Calculations on Ti2Pd2GaBi [I-42d] with r2SCAN yield an E_f of -0.51 eV atom⁻¹.

Calculations on a (110)-oriented film of Ba2CaTeO6 (about 12 Å thick, with S for the outermost O) with PBEsol yield a ⟨d_NN⟩ of 2.158 angstrom, an out-of-plane distance between the outermost atoms of 13.00 angstrom and a nearest-neighbour distance from a substitution site to the rest of the slab of 2.768 angstrom.

Calculations on Sr4In2Au6Sn7Ge [I-42m] with PET-OMAD-S (machine-learned potential) (remark: doubtful: the cell and its end members may not have kept one structure) yield a mixing energy relative to Sr2InAu3Sn4 and Sr2InAu3Ge4 in the P-4m2 structure of 8.557 meV/atom.

Calculations on a neutral Se-on-Te antisite (next to 4 Cd) in Cd5HgSe4Te2 [Cm] (36-atom cell, from the pure elements) with HSE06 yield an E_form of -0.40 eV.

Calculations on a (010)-oriented film of MgCdZnTe3 (about 9 Å thick (on the ordered crystal's own axes), with S for the outermost Te) with PBEsol yield a ⟨d_NN⟩ of 2.451 angstrom, an out-of-plane distance between the outermost atoms of 6.187 angstrom and a nearest-neighbour distance from a substitution site to the rest of the slab of 2.282 angstrom.

Calculations on the neutral Rh vacancy (6-fold site) in AgRh5Se8 [I-4m2] (28-atom cell) with HISS yield a density of electronic states g(E) within roughly 0.4 eV on either side of the Fermi level of 0.324 states/eV per atom.

Calculations on Mn3Fe2Co [Cmm2] with MEAM (force field) yield an average volume per atom of 11.8 Å³/atom.

Calculations on the (110) face of V3Ru2 [P4/mmm] (4.2 Å film) with PBEsol yield a surface energy of 2.80 J m⁻².

Calculations on the neutral Sc vacancy (next to 4 Cu and 4 Zn) in Sc3Cu2Zn [P-3m1] (36-atom cell) with r2SCAN yield an average outward movement of the atoms coordinating the defect site of -0.510 angstrom and a largest atomic shift in the host crystal of 0.997 angstrom.

With r2SCAN+SOC, we obtain for Ga substituting for In in CaInB2O6 [R-3] (1 in 4) a ΔE_sub of -0.10 eV.

Calculations on CrCoPt2 [P4/mmm] with PET-OMat-S (machine-learned potential) yield a second-order elastic constant C44 of 139.2 GPa, a Hill-averaged Poisson ratio of 0.237, a longitudinal sound speed in the polycrystalline material of 4.566 km/s, an isotropic aggregate V_S of 2.680 km/s and a Θ_D (elastic) of 369.4 K.

With SevenNet-l3i5 (machine-learned potential), we obtain for Sc4InGaN2 [P-6m2] a second-order elastic constant C44 of 57.01 GPa, a Hill-averaged Poisson ratio of 0.296, a longitudinal sound speed in the polycrystalline material of 5.932 km/s, an isotropic aggregate V_S of 3.193 km/s and a Θ_D (elastic) of 416.2 K.

With PBEsol, we obtain for Zr substituting for Hf in MgHfBi [I4/mmm] (1 in 10) a density of electronic states g(E) within roughly 0.4 eV on either side of the Fermi level of 0.445 states/eV per atom.

With PBEsol+D3(BJ), we obtain for the (10-10) surface of UPdSn [P63/mmc] (8.5 Å film) a density of electronic states g(E) within roughly 0.2 eV on either side of the Fermi level of 1.640 states/eV per atom, a near-E_F spin polarization of 63.00 % and a highest spin moment of any atom of 2.168 Bohr magnetons.

With PBEsol, we obtain for the (10-10) face of SrPt2CuSi2 [P-3m1] (7.2 Å film) a vacuum work function of 4.37 eV.

Calculations on Pb replacing In (site 2 of 3) in In3Al4As5Sb2 [Cm] (1 in 9) with r2SCAN (remark: doubtful) yield a total spin magnetic moment of the cell of 0.327 Bohr magnetons and a highest spin moment of any atom of 0.044 Bohr magnetons.